1. CdTe (cadmium(II) telluride) (F-43m), in uniaxial strain normal to (100), lateral lattice held: r²SCAN length of the most stretched Cd–Te bond at 15% tensile strain 2.986 angstrom, length of the most stretched Cd–Te bond at 18% tensile strain 3.018 angstrom, length of the most stretched Cd–Te bond at 21% tensile strain 3.049 angstrom, length of the most stretched Cd–Te bond at 24% tensile strain 3.082 angstrom